DFT results

transition-state theory on rev-vdW-DF2//r2SCAN+rVV10 gives the reaction O-[C5H15N2Si]* + Ru(EtCp)2 → O-Ru(EtCp)* + [C5H15N2Si]EtCp (Ru(EtCp)2 = bis(ethylcyclopentadienyl)ruthenium) at a full inhibitor layer of tris(dimethylamino)(methyl)silane (bound by SiMe(NMe2)3 + H* → SiC5H15N2* + C2H7N; 1.4 per nm²), less one molecule per cell, on amorphous SiO2 with 4.1 OH per nm² (1.45 nm² cell, gas at 10 Pa) (remark: not checked against measurements; from a constrained structure, not a true saddle; one patch of a glass that a learned potential made; the final products' energy is unknown; the slab has a lower form; with estimated vibrations) a log10 of the net rate per site in s⁻¹, ignoring competing reactions (150 °C) of -49.9, a log10 of the net rate per site in s⁻¹, ignoring competing reactions (250 °C) of -40.7 and a log10 of the net rate per site in s⁻¹, ignoring competing reactions (350 °C) of -34.4. RPBE on r2SCAN geometries predicts that Co diffusing by the vacancy mechanism in Ta₂N (space group P3̄1m, No. 162) (substituting for Ta, as a complex with a vacant Ta site) (remark: the same calculation in r2SCAN missed its lab check; a lower path may be missing) has an activation energy of diffusion at a fixed vacancy concentration of 2.61 eV.